According to PBEsol+DMFT, CoFeTi₂Sb₂ (R3m, no. 160) has a highest long-lived on-site d-electron moment in the paramagnetic (PM) phase of 0.929 μ_B and a maximum short-time (τ = 0) d-shell moment of 1.851 μ_B.

According to PBEsol+DMFT, the (110) surface of ScPd5Zn4 (P4/mmm) (9.0 Å film) has a highest long-lived on-site d-electron moment in the paramagnetic (PM) phase of 0.000 μ_B, a maximum short-time (τ = 0) d-shell moment of 0.646 μ_B and a quasiparticle mass renormalisation of 1.001.

At the PBEsol+DMFT level, a neutral lithium antisite on the ruthenium site in RuSr₂LiO₆ (Fm3̄m, no. 225) (simulation box of 40 atoms) shows a highest long-lived on-site d-electron moment in the paramagnetic (PM) phase of 0.298 μ_B and a maximum short-time (τ = 0) d-shell moment of 1.703 μ_B.

At the PBEsol+DMFT level, NiTi₃ (P4/mmm, no. 123) shows a highest long-lived on-site d-electron moment in the paramagnetic (PM) phase of 0.180 μ_B, a maximum short-time (τ = 0) d-shell moment of 1.672 μ_B and a quasiparticle mass renormalisation of 1.240.